Calculated properties

initially bare Si(100), with buckled dimers (p(2×2)), after adding 13.5 F per nm², one impact of a neutral 25 eV Kr atom, incident along the normal, on a line that passes 0.72 Å from F 1.0 Å above the top and 1.81 Å from Si 0.2 Å below the top, slab at 0 K | r2SCAN molecular dynamics (remark: one trajectory, not a mean) | Kr projectile depth at deepest penetration (from the topmost host atom, positive downward) 0.83 Å | distance of closest approach between the projectile and any F atom 1.78 Å | distance of closest approach between the projectile and any Si atom 2.68 Å